Calculated properties

At the r2SCAN+rVV10 with HSE06 band edges level, cubic PbSe(110) on top of pyrochlore Lu₂Sn₂O₇(110) shows a valence-band edge of PbSe above that of Lu₂Sn₂O₇ of 2.66 eV and a conduction-band edge of PbSe above that of Lu₂Sn₂O₇ of -1.48 eV. According to r2SCAN+rVV10 with HSE06 band edges, orthorhombic Si₂N₂O(100) on top of hexagonal InN(101̄0) has a valence-band edge of Si₂N₂O above that of InN of -1.51 eV and a conduction-band edge of Si₂N₂O above that of InN of 4.46 eV. At the r2SCAN+rVV10 with HSE06 band edges level, Fm-3m HfO2(110) on Pm-3m SrZrO3(110) shows a valence-band edge of HfO₂ above that of SrZrO₃ of 0.344 eV and a conduction-band edge of HfO₂ above that of SrZrO₃ of 0.927 eV. At the r2SCAN+rVV10 with HSE06 band edges level, tetragonal SrTiN₂(001) on top of cubic SrTiO₃(100) shows a valence-band edge of SrTiN₂ above that of SrTiO₃ of 1.24 eV and a conduction-band edge of SrTiN₂ above that of SrTiO₃ of -0.179 eV. At the r2SCAN+rVV10 with HSE06 band edges level, α-CaF₂(110) on top of rhombohedral CuRhO₂(101̄4) shows a valence-band edge of CaF₂ above that of CuRhO₂ of -3.07 eV and a conduction-band edge of CaF₂ above that of CuRhO₂ of 4.13 eV. At the r2SCAN+rVV10 with HSE06 band edges level, rhombohedral Al₂O₃(0001) on top of rhombohedral GeSb₂Te₄(0001) shows a valence-band edge of Al₂O₃ above that of GeSb₂Te₄ of -2.97 eV and a conduction-band edge of Al₂O₃ above that of GeSb₂Te₄ of 5.00 eV. According to r2SCAN+rVV10 with HSE06 band edges, F-43m CdSe(110) on P42/nmc HfO2(100) has a valence-band edge of CdSe above that of HfO₂ of 1.94 eV and a conduction-band edge of CdSe above that of HfO₂ of -2.97 eV. At the r2SCAN+rVV10 with HSE06 band edges level, cubic NaCl(100) on top of orthorhombic SrZrO₃(001), fit 4 shows a valence-band edge of NaCl above that of SrZrO₃ of -1.60 eV and a conduction-band edge of NaCl above that of SrZrO₃ of -0.214 eV. At the r2SCAN+rVV10 with HSE06 band edges level, P63mc CdSe(10-10) on R-3c Al2O3(0001) shows a valence-band edge of CdSe above that of Al₂O₃ of 3.19 eV and a conduction-band edge of CdSe above that of Al₂O₃ of -3.54 eV. At the r2SCAN+rVV10 with HSE06 band edges level, cubic Bi₂Sn₂O₇(110) on top of α-SrTa₂O₆(001) shows a valence-band edge of Bi₂Sn₂O₇ above that of SrTa₂O₆ of 0.140 eV and a conduction-band edge of Bi₂Sn₂O₇ above that of SrTa₂O₆ of -1.15 eV. According to r2SCAN+rVV10 with HSE06 band edges, rhombohedral NaLuS₂(101̄1) on top of tetragonal Bi₂O₂Se(101), fit 2 has a valence-band edge of NaLuS₂ above that of Bi₂O₂Se of -0.769 eV and a conduction-band edge of NaLuS₂ above that of Bi₂O₂Se of 1.53 eV. According to r2SCAN+rVV10 with HSE06 band edges, matlockite-type BaHBr(101) on top of orthorhombic RuSb₂(110), fit 2 has a valence-band edge of BaHBr above that of RuSb₂ of -1.67 eV and a conduction-band edge of BaHBr above that of RuSb₂ of 1.89 eV.